Simulation summary

crystal  symmetry  case  method  remark  result
tetragonal Sr2Cu  I4/mcm, no. 140  -  r2SCAN+SOC  -  DOS near EF (about ±0.2 eV) 0.785 states/eV per atom
Hf3Ta4NbC8  P2/m  neutral C vacancy (next to 3 Hf and 3 Ta), 32-atom cell  PBEsol  -  DOS near EF (about ±0.4 eV) 0.305 states/eV per atom
rhombohedral MgHgZn2Te4  R3m, no. 160  Al_Zn (site 2 of 2), sublattice concentration 1/8  HSE06  doubtful  computed maximum gap around the Fermi energy 1.114 eV
tetragonal HfTi4C5  I4/m, no. 87  (1 1 0)-oriented surface, thickness t = 9.8 Å  LDA  -  DOS near EF (about ±0.2 eV) 0.170 states/eV per atom
rhombohedral MgCN2  R-3m, no. 166  (10-10)-oriented surface, thickness t = 4.7 Å  LDA  doubtful: the gap is so narrow that the bands may be crossed or inverted  computed lowest direct bandgap 0.125 eV
tetragonal PdCu2  I4/mmm, no. 139  (0 0 1)-oriented surface, thickness t = 8.9 Å  PBEsol  -  surface energy σ 2.0 J m-2
trigonal PdPtSb2  P-3m1, no. 164  neutral Pd_Sb, 36-atom cell, chemical potentials of the pure elements  PET-OMAD-S (machine-learned potential)  -  ΔEf 1.2 eV
orthorhombic TiV3  Cmcm, no. 63  -  PBEsol  without LO-TO splitting  highest-frequency Γ mode without LO–TO splitting 268 cm⁻¹
monoclinic Hf2ZrSnS8  Pm, no. 6  two-dimensional (2D) nanosheet, 1 monolayer  rev-vdW-DF2  -  VBM depth below vacuum 6.6 eV
Sr2Cu3Se2O2  I4/mmm  neutral Se interstitial, 36-atom cell, from the pure elements  HSE06  doubtful: it includes the strain energy of another functional's geometry  ΔEf 2.4 eV
rhombohedral InGa4Al2As7  R3m, no. 160  neutral Al_Ga (site 4 of 4), 42-atom cell, chemical potentials of the pure elements  MS-PBEl  doubtful: it includes the strain energy of another functional's geometry  ΔEf -0.4 eV
tetragonal WMo2Cr  P4/mmm, no. 123  -  SevenNet-0 (machine-learned potential)  -  volume per atom 15 Å³ per atom